compound	symmetry	case	method	remark	result
the reaction Al(CH2CHCH2)* → Al* + CH2CHCH2* on Al/Ir-terminated IrAl(110)	-	-	RPBE//rev-vdW-DF2	-	activation energy from the adsorbed reactant 0.87 eV
α-quartz SiO2	P3221	Cr on Si's site, net spin 3 μB at charge -1 and 4 μB at charge -2, in a metastable form at charge -2	HISS	such values missed their lab check	lattice relaxation energy in charge state -1, starting from the relaxed structure of charge state -2 1.59 eV; S (q = -1, from the q = -2 geometry) 42; effective mode energy in charge state -1, one-dimensional -1/-2 configuration coordinate 32 meV; lattice relaxation energy in charge state -2, starting from the relaxed structure of charge state -1 1.53 eV; S (q = -2, from the q = -1 geometry) 42; effective mode energy in charge state -2, one-dimensional -1/-2 configuration coordinate 31 meV
the aqueous cleavage of the Ge-Ge bond of GeH2(GeH3)-GeH3 (a cluster model of germanium) by HF2⁻	-	3 further explicit waters, etchant at 1 mol/L, direct path with no adduct	ωB97M-V/C-PCM//B3LYP-D4	this method missed its lab check; a lower path may exist; ωB97M-V's barriers for Ge and SiGe are far above those from measured etch rates	activation free energy at 25 °C (largest rise from the reactants or any earlier minimum) 156.2 kJ/mol; per-bond log10 TST rate (rate in s⁻¹) for 1 M etchant at T = 25 °C -14.6
gaseous CrCl	-	name: chromium monochloride	B2GP-PLYP-D3(BJ)//ωB97X-D3(BJ)	not checked against measurements; a ground state's spin is unsure	adiabatic electron affinity 1.06 eV; E(neutral) − E(anion) at the anion's equilibrium geometry 1.23 eV
Zn in place of one Mo atom 4.4 Å below the Mo(110) surface	-	-	BEEF-vdW on rescaled rev-vdW-DF2 geometries	the same calculation in rev-vdW-DF2 missed its lab check on pure metals	substitution energy of Zn for Mo relative to bulk Zn and bulk Mo 0.53 eV
two-atom system of uncharged Sb and Tl in free space	-	lowest electronic state found, head-on collision, vs. center-of-mass energy	scalar-relativistic LDA	not checked against measurements; lacks spin-orbit coupling, which matters here	minimum interatomic separation R_min in a collision at 1 eV 2.074 Å; minimum interatomic separation R_min in a collision at 3 eV 1.964 Å; minimum interatomic separation R_min in a collision at 10 eV 1.774 Å; minimum interatomic separation R_min in a collision at 30 eV 1.548 Å; minimum interatomic separation R_min in a collision at 100 eV 1.278 Å
one boron atom incorporated on the titanium sublattice of C54-type TiSi2 at 1.8 Å below the silicon-terminated (111) face	-	B relaxes to an off-site position, axes chosen so that a < b < c	BEEF-vdW on rescaled rev-vdW-DF2 geometries	the same calculation in rev-vdW-DF2 missed its lab check on pure metals; the clean surface is partly reconstructed; a host atom moved far off its site; metastable, as the impurity lies lower away from the site; reference state: metastable, as the impurity lies lower away from the site	segregation energy E_seg with respect to the same type of site at a depth of 4.7 Å (negative if this site is favoured) -0.77 eV
a-Al2O3 with 7.2 F/nm²	-	ligand transfer F* + SiCl2(CH3)2 → Cl* + SiFCl(CH3)2, which hands Cl to a top Al atom (originally bonded to 2 O and 2 F), in-plane supercell area: 1.11 nm2	ωB97M-V//r2SCAN+rVV10	r2SCAN+rVV10 missed its lab check on barriers; one patch of a glass that a learned potential made; the barrier may be largely the molecule's release from another site; the surface is metastable, as it has a lower form	activation energy Ea, referenced to the adsorbed state 0.81 eV; energy of the transition state relative to the isolated reactants 0.02 eV; reverse activation energy from the adsorbed products 0.97 eV